First-principles data

## amorphous SiO2 with 4.1 OH per nm², bis(cyclopentadienyl)ruthenium adsorbed on a full inhibitor layer of (dimethylamino)trimethylsilane (bound by SiMe3(NMe2) + H* → SiC3H9* + C2H7N; 2.8 per nm²), 1.45 nm² cell
transition-state theory on HSE06-D3(BJ)//r2SCAN+rVV10 results
remark: not checked against measurements; one patch of a glass that a learned potential made; the slab has a lower form; with estimated vibrations
Ea(molecular desorption, 250 °C) in the Arrhenius rate law: 0.45 eV
log10 of the molecular desorption rate constant in s⁻¹ at 150 °C: 10.9
log10 of the molecular desorption rate constant in s⁻¹ at 250 °C: 12.0
log10 of the molecular desorption rate constant in s⁻¹ at 350 °C: 12.6

## pristine monoclinic HfO2(-111), etch step *Hf + *OH + HF(g) → *Hf-F + H2O(g) (HF turning OH into H2O; once the site has reacted with 1 HF), cell area 1.31 nm²
rev-vdW-DF2//r2SCAN+rVV10 results
remark: not checked against measurements; no saddle was found; the barrier from the intact adsorbed state is unknown
overall barrier height with desorption, max(Ej − Ei) for state j after state i: 0.71 eV

## low-density amorphous structure of InGaZnO4 at 5.24 grams per cubic centimetre, In atom (bonded to 6 O; 3.85 Å from the defect) at an O vacancy holding two H (charge +2; as one H on metal and a hydroxyl; the missing O was bonded to 2 Ga and 1 Zn; nearest metals Ga at 1.8 Å, Zn at 2.0 Å, Ga at 2.7 Å, Zn at 3.1 Å and Zn at 3.6 Å)
LAK on r2SCAN geometries results
remark: such values missed their lab check, which had only other elements; a learned potential made the glass
¹¹⁵In NMR quadrupolar coupling parameter C_Q: 214 MHz

## (0001) surface of β-Si3N4 bearing 6.0 OH and 6.0 NH per nm², after 6.0 OH per nm² were replaced by F, reaction OH(surface) + HF(g) → F(surface) + H2O(g), cell area 1.50 nm²
rev-vdW-DF2//r2SCAN+rVV10 results
remark: not checked against measurements; the starting surface has a lower form
avg. reaction energy, zero to current coverage: -0.34 eV
ΔEr averaged over the coverage interval starting at 4.0 nm⁻² and ending at this coverage: -0.33 eV